DFT results

With TM, we obtain for tetragonal YB4(101) surface (P4/mbm, tetragonal) (3.5 Å film) a work function of 4.03 eV. Experiment gives YB4 (phase not stated) a work function of 3.45 eV (1890 K, effective work function, approximate, thermionic emission).